r2SCAN-D4//ωB97X-D3(BJ) predicts that the product complex of the gas-phase abstraction MoO2F2 + SiCl3 → MoO2F + SiCl3F (doublet) (remark: not checked against measurements) has a H_rel (298 K, separated reactants as zero) of -73.3 kJ mol⁻¹.
r2SCAN+rVV10 gives tetragonal (P42/nmc) ZrO2 with Sc on 6.25% of the cation sites and H on 3.12% of the anion sites (stress-free, one quasi-random Zr30Sc2O62H2 cell) (remark: not checked against measurements) a pseudocubic short-axis length of 5.076 Å, a pseudocubic lattice parameter bpc, with apc ≤ bpc ≤ cpc of 5.076 Å and a largest pseudocubic lattice parameter of 5.187 Å.
r2SCAN predicts that boron interstitial at the 90-degree Si-core basal-plane Shockley partial in SiC in P63mc (4H polytype, Burgers vector 1/3⟨1-100⟩, line along ⟨11-20⟩, glide plane (0001), core structure: glide set, with the single-period reconstruction, one defect per 12.3 Å of line) has a nearest-neighbor distance of B at the dislocation core, charge state +1 of 1.47 Å, a Loewdin partial charge of the boron atom at the dislocation core, for overall defect charge +1 of -0.47 e, a separation between the most favourable binding site and the centre of the dislocation core in charge state +1 of 0.8 Å and an excess Voronoi volume of its most stable site in the clean dislocation core, for charge state +1 of 7.2 %.
LDA gives B-doped anatase TiO2 (3 B substituting for Ti and 1 interstitial B per 12 formula units) (lowest-energy config. found, stress σ = 0, s.g. P1, ideal anatase axes a ≤ b) (remark: not checked against measurements; includes local shifts around the defects) a mean Ti polar displacement along the a axis of 0.121 Å, a mean Ti polar displacement ⟨ub⟩ of 0.010 Å, an average polar displacement of Ti along c of 0.072 Å and an ionic contribution to the polarization based on formal charges of 21.6 μC cm⁻².
RPBE gives a 4-atom Bi cluster on the bare TaC(100) surface (without surface reaction) (remark: the same calculation in r2SCAN+rVV10 missed its lab check) an energy difference between heaped or upright and flat-lying structures (former minus latter) of 0.51 eV.
ωB97M-V//ωB97X-D3(BJ) predicts that the gas-phase protolysis Nb((CH3)3CN)(N(CH3)2)3 + H2O2 → Nb((CH3)3CN)(N(CH3)2)2(OOH) + HN(CH3)2 (remark: this method missed its lab check on activation energies; part of the path wasn't followed, so the barrier may be higher) has a Δ‡H at 298 K (singlet PES, referenced to separated reactants) of -38.1 kJ mol⁻¹.
TASK predicts that interstitial C near the interface of HfO2/SiO2 on Si(001) (model 2) (0.1 Å into the amorphous SiO2 from interface 3, the second interface of SiO2 with HfO2, bonded to 2 O + 1 Si at charge +2, bonded to 1 Hf + 1 O + 1 Si at charge -1) (remark: one site in one model; includes a wider rearrangement of the stack; not converged with the cell's size; the same calculation in HSE06 missed its lab check) has an effective correlation energy U (negative for negative-U behavior), charge state +1 of -0.71 eV and an effective correlation energy U (negative for negative-U behavior), charge state 0 of 0.99 eV.
LAK on r2SCAN geometries gives an O atom (bonded to 1 In and 2 Zn; 3.68 Å from the defect) at interstitial H (charge +1; as a hydroxyl; nearest metals Zn at 2.5 Å, Zn at 2.6 Å, Zn at 2.6 Å, In at 2.6 Å and In at 2.8 Å) in a-InZnO (In:Zn = 1:1) (remark: such values missed their lab check; a learned potential made the glass; the sign means little, as η is near 1) a NQCC C_Q for ¹⁷O of 3.75 MHz.